First-principles data

Task: estimate the LAK on r²SCAN geometries result for a Zn atom (bonded to 4 O; 3.14 Å from the defect) at an O vacancy holding one H (charge +1; as H on metal; the missing O was bonded to 2 In and 2 Zn; nearest metals In at 2.0 Å, Zn at 2.2 Å, Zn at 2.2 Å, In at 2.6 Å and Zn at 3.2 Å) in a-InGaZnO$_{4}$ (remark: such values missed their lab check; a learned potential made the glass).
Answer: ⁶⁷Zn quadrupole coupling constant (C_Q) 24.0 MHz